alpha-quartz SiO2 (P3221), As on Si's site next to Mg on Si's site, charge -1
functional: r2SCAN meta-GGA
remark: such values missed their lab check
initial-state O 1s core-level binding energy shift relative to the pristine crystal for an atom 3.0 Å from the defect center (higher value of 2 inequivalent site types at that distance): 0.55 eV
initial-state shift in Si 2p core-electron binding energy (ΔCEBE) from its perfect-crystal value, for a single atom 3.4 Å from the defect center: -1.82 eV
initial-state shift in Si 2p core-electron binding energy (ΔCEBE) from its perfect-crystal value, for a single atom 3.5 Å from the defect center: -0.19 eV
initial-state ΔE$_{B}$(Si 2p), defective minus perfect crystal, for a single atom 3.9 Å from the defect centre (lower signed value of 2 site types there): -1.86 eV
initial-state Si 2p core-level binding energy shift relative to the pristine crystal for an atom 3.9 Å from the defect center (higher value of 2 inequivalent site types at that distance): -0.11 eV
initial-state shift in Si 2p core-electron binding energy (ΔCEBE) from its perfect-crystal value, for a single atom 4.1 Å from the defect center: -1.89 eV

corundum (aluminum(III) oxide), Pt interstitial defect (Pt$_{i}$), charge 0
functional: r2SCAN meta-GGA
remark: such values missed their lab check
initial-state O 1s core-level binding energy shift relative to the pristine crystal for an atom 2.8 Å from the defect center (higher value of 2 inequivalent site types at that distance): 0.21 eV
initial-state shift in O 1s core-electron binding energy (ΔCEBE) from its perfect-crystal value, for a single atom 2.9 Å from the defect center: 0.11 eV
initial-state ΔE$_{B}$(O 1s), defective minus perfect crystal, for a single atom 3.3 Å from the defect centre (lower signed value of 2 site types there): -0.03 eV
initial-state O 1s core-level binding energy shift relative to the pristine crystal for an atom 3.3 Å from the defect center (higher value of 2 inequivalent site types at that distance): 0.55 eV
initial-state shift in O 1s core-electron binding energy (ΔCEBE) from its perfect-crystal value, for a single atom 3.6 Å from the defect center: 0.49 eV

monoclinic hafnium(IV) oxide, Rh interstitial defect (Rh$_{i}$), charge -1
functional: r2SCAN meta-GGA
remark: such values missed their lab check
initial-state O 1s core-level binding energy shift relative to the pristine crystal for an atom 2.9 Å from the defect center (higher value of 2 inequivalent site types at that distance): -0.22 eV
initial-state O 1s BE shift vs. the perfect crystal (avg. of 2 atoms, 3.1 Å from defect center): -0.13 eV

beta-gallium sesquioxide (C2/m, #12), N–N complex (N$_{O}$–N$_{O}$), charge +2, on the O site with 3 Ga at 1.84 to 1.94 Å
functional: r2SCAN meta-GGA
remark: such values missed their lab check
initial-state O 1s core-level binding energy shift relative to the pristine crystal, averaged over 2 atoms at 2.7 Å from the defect center (lower value of 2 inequivalent site types at that distance): 0.58 eV
mean O 1s BE shift vs. defect-free bulk in the initial-state approximation (2 atoms 2.7 Å from the defect centre, higher-valued of 2 groups at this distance): 0.71 eV
initial-state O 1s BE shift vs. the perfect crystal (avg. of 2 atoms, 3.2 Å from defect center): 0.71 eV
initial-state O 1s BE shift vs. the perfect crystal (avg. of 2 atoms, 3.6 Å from defect center): 1.00 eV

monoclinic ZrO2 (P21/c), Ge on Zr's site next to a vacancy of O, charge 0, on the O site with 3 Zr at 2.05 to 2.16 Å
functional: r2SCAN meta-GGA
remark: such values missed their lab check
initial-state O 1s core-level binding energy shift relative to the pristine crystal for an atom 3.0 Å from the defect center (higher value of 2 inequivalent site types at that distance): 0.19 eV
initial-state ΔE$_{B}$(O 1s), defective minus perfect crystal, for a single atom 3.1 Å from the defect centre (lower signed value of 2 site types there): 0.11 eV
initial-state O 1s core-level binding energy shift relative to the pristine crystal for an atom 3.1 Å from the defect center (higher value of 2 inequivalent site types at that distance): 0.51 eV
initial-state shift in O 1s core-electron binding energy (ΔCEBE) from its perfect-crystal value, for a single atom 3.3 Å from the defect center: 0.17 eV
initial-state shift in O 1s core-electron binding energy (ΔCEBE) from its perfect-crystal value, for a single atom 3.4 Å from the defect center: -0.53 eV
initial-state shift in O 1s core-electron binding energy (ΔCEBE) from its perfect-crystal value, for a single atom 4.0 Å from the defect center: 0.04 eV